Simulation summary

| crystal | space group | case | method | d_min(O–In), q = +1 [Å] | O off-site displacement, q = +1 [Å] | d_min(O–In), q = 0 [Å] | O off-site displacement, q = 0 [Å] | d_min(O–In), q = -1 [Å] | O off-site displacement, q = -1 [Å] |
|---|---|---|---|---|---|---|---|---|---|
| cubic ordered InAs0.25P0.75 | P-43m | O_P center, alloy with ordered site occupancies | HSE06 | 2.34 | 0.01 | 2.30 | 0.00 | 2.09 | 0.66 |